{"compound": "N2H4 adsorbed on I-precovered Mo(321) with 6.3 I atoms per nm²", "system": "surface cell area 1.11 nm²", "method": "RPBE//rev-vdW-DF2", "remark": "the same calculation in rev-vdW-DF2 missed its lab check on clean surfaces", "chemisorption or physisorption energy (negative if bound) [eV]": -0.46, "weakening of adsorption relative to the clean surface (positive if weaker) [eV]": 0.67}